Computed values

| crystal | case | method | remark | result |
|---|---|---|---|---|
| melt-quenched amorphous indium zinc aluminum oxide (In0.79Zn0.11Al0.1O1.445) | - | r2SCAN+rVV10 | a learned potential made the glass | clamped-ion relative permittivity 4.37; ε_static 16.7 |
| amorphous As22Se49S29 | - | r2SCAN+rVV10 | a learned potential made the glass | clamped-ion relative permittivity 6.61; ε_static 8.40 |
| a-Zr-Cu-Al-Ni (31 at.% Cu, 13 at.% Al and 9 at.% Ni, balance Zr) | - | DFT-r2SCAN | a learned potential made the glass | cv (harmonic, 500 K) 0.342 kJ/(kg K); cv (harmonic, 600 K) 0.344 kJ/(kg K) |
| melt-quenched amorphous zirconium tantalum lutetium oxide (Ta/(Zr+Ta+Lu) = 0.4, Lu/(Zr+Ta+Lu) = 0.07) | - | r2SCAN+rVV10 | a learned potential made the glass; this method failed its lab check; its conductivities tend to be low | thermal conductivity (Allen-Feldman, 300 K) 0.833 W/m·K; heat diffusivity at 300 K 0.348 mm²/s |
| melt-quenched amorphous Si-H-N-O (24 at.% H, 7 at.% N and 7 at.% O, balance Si, density 2.115 g/cm³) | - | r2SCAN+rVV10 | a learned potential made the glass; the alloy has partly unmixed | cv (harmonic, 100 K) 0.303 kJ/(kg K); cv (harmonic, 150 K) 0.475 kJ/(kg K); cv (harmonic, 200 K) 0.617 kJ/(kg K); cv (harmonic, 250 K) 0.728 kJ/(kg K); cv (harmonic, 300 K) 0.813 kJ/(kg K); cv (harmonic, 400 K) 0.930 kJ/(kg K) |
| melt-quenched amorphous gallium magnesium indium tin oxide (Mg/(Ga+Mg+In+Sn) = 0.29, In/(Ga+Mg+In+Sn) = 0.28, Sn/(Ga+Mg+In+Sn) = 0.06) | - | r2SCAN+rVV10 | a learned potential made the glass | density 5.38 g/cc |
| melt-quenched amorphous ZrO (atomic ratio Zr:O = 33.3:66.7) | O-site N, site-to-site average | DFT-r2SCAN | the same calculation in HSE06 failed its lab check; a learned potential made the glass | (1+/0) level relative to the valence band maximum 1.68 eV; (0/1-) level relative to the valence band maximum 1.23 eV; (1+/1-) level relative to the valence band maximum 1.45 eV |
| melt-quenched amorphous Si:H (35 at.% H, density 2.146 g/cm³) | - | r2SCAN+rVV10 | a learned potential made the glass; this method failed its lab check; its conductivities tend to be low | thermal conductivity (Allen-Feldman, 300 K) 0.553 W/m·K; heat diffusivity at 300 K 0.301 mm²/s |